DFT-PBEsol gives Ba2Sc4HfZrO12 (Pm) an excess enthalpy over a mechanical mixture of Pmc21 BaSc₂HfO₆ and Pmc21 BaSc₂ZrO₆ of 0.149 meV atom⁻¹.

PET-OMat-S (machine-learned potential) predicts that neutral interstitial B in ordered Ta₀.₅Nb₀.₅C (#187) (supercell size: 48 atoms, reference: pure elements) has a defect formation energy of 2.25 eV.

DFT-PBEsol predicts that an As-for-S substitution in ordered HgS₀.₅Te₀.₅ (#115) (-0.5% (001) epitaxial strain, dopant fraction 1/8) (remark: doubtful: it includes the strain energy of another functional's geometry) has an energy of substitution of 0.83 eV.

DFT-PBEsol gives BaSrZrTiO₆ (#47) (remark: doubtful: the cell and its end members may not have kept one structure) an excess enthalpy over a mechanical mixture of P4/mmm Ba₂ZrTiO₆ and P4/mmm Sr₂ZrTiO₆ of 2.568 meV atom⁻¹.